Calculated properties

Al2Ti3Hf2C3 [R-3m], Ti-site Sc (3-fold site), 1 in every 12 substituted | r²SCAN | density of states within about 0.4 eV of the Fermi level: 0.318 states/eV per atom
Al2V6C [Immm] | HSE | density of states within about 0.4 eV of the Fermi level: 0.369 states/eV per atom
Ga6N5Sb [Pm], neutral vacant Ga site (site 4 of 6), 24-site supercell | AM05 | density of states within about 0.4 eV of the Fermi level: 0.305 states/eV per atom
LaIr2SnGe [Cmme], Pt substituting for Ir (5-fold site), 1 in 12 | GGA-PBEsol | density of states within about 0.4 eV of the Fermi level: 0.552 states/eV per atom
FeCo4Ni3 [Pm] | GGA-PBEsol | density of states within about 0.4 eV of the Fermi level: 1.133 states/eV per atom | spin polarisation near the Fermi level: -58.29 % | largest spin moment on one atom: 2.461 μB
ordered Sn0.25Si0.25Ge0.5 [P3m1] | LDA | density of states within about 0.4 eV of the Fermi level: 0.149 states/eV per atom
Ba3Fe2O5Te [P4/mmm] | r²SCAN (remark: not the ground state) | density of states within about 0.4 eV of the Fermi level: 0.319 states/eV per atom | spin polarisation near the Fermi level: -55.92 % | largest spin moment on one atom: 3.854 μB
NbRu2Al [Fm-3m], Si substituting for Al, 1 in 8 | GGA-PBEsol | density of states within about 0.4 eV of the Fermi level: 0.248 states/eV per atom
AlCu3 [P3m1], Al-site Ga (site 1 of 2), x_Ga = 25% | HSE (remark: doubtful: the k-mesh, or the interpolation on it, may be too coarse) | density of states within about 0.4 eV of the Fermi level: 0.261 states/eV per atom
ordered Hf0.5Ti0.5TaSe4, Se-site Br (site 1 of 8) in a sheet, 1 in every 32 substituted | HSE | density of states within about 0.4 eV of the Fermi level: 0.212 states/eV per atom
Pd2Si [P31m], Pd-site In (11-fold site), 1 in every 18 substituted | TASK | density of states within about 0.4 eV of the Fermi level: 0.187 states/eV per atom
GaZn3Ag12 [P4/mmm] | AM05 | density of states within about 0.4 eV of the Fermi level: 0.290 states/eV per atom
La8As3PS4 [R-3m], neutral H at an interstitial site, 32-site supercell | r²SCAN | density of states within about 0.4 eV of the Fermi level: 0.358 states/eV per atom
AgNi2Ti2 [P4/mbm], Ti-site Ta, 1 in every 12 substituted | HSE | density of states within about 0.4 eV of the Fermi level: 0.526 states/eV per atom
ordered ZrCuGe0.5Si0.5P [P-4m2] | LDA | density of states within about 0.4 eV of the Fermi level: 0.176 states/eV per atom
Al8Ni [I4/mmm], neutral vacant Al site (next to 10 Al and 2 Ni), 27-site supercell | vdW-DF-cx (remark: doubtful) | density of states within about 0.4 eV of the Fermi level: 0.458 states/eV per atom
Fe2Yb [P63/mmc] | LDA (VWN) | density of states within about 0.4 eV of the Fermi level: 3.303 states/eV per atom | largest spin moment on one atom: 0.000 μB
NiNb2 [P4/nmm] | HSE | density of states within about 0.4 eV of the Fermi level: 0.697 states/eV per atom
CuTi5 [Cmmm], Cu-site Li, 1 in every 6 substituted | r2SCAN+rVV10 | density of states within about 0.4 eV of the Fermi level: 1.359 states/eV per atom
SnSc6Se5 [C2/m] | GGA-PBEsol | density of states within about 0.4 eV of the Fermi level: 0.527 states/eV per atom
Sn2Ag2Mg2Sr [R-3m] | GGA-PBEsol | density of states within about 0.4 eV of the Fermi level: 0.258 states/eV per atom
H-phase AlTi2N, N-site Se, 1 in every 8 substituted | LDA | density of states within about 0.4 eV of the Fermi level: 0.487 states/eV per atom
Pd2Ni3Cu2 [Cm] | LDA | density of states within about 0.4 eV of the Fermi level: 1.401 states/eV per atom | spin polarisation near the Fermi level: -40.86 % | largest spin moment on one atom: 0.550 μB
ZnFeNb2 [Cmmm] | r²SCAN | density of states within about 0.4 eV of the Fermi level: 0.847 states/eV per atom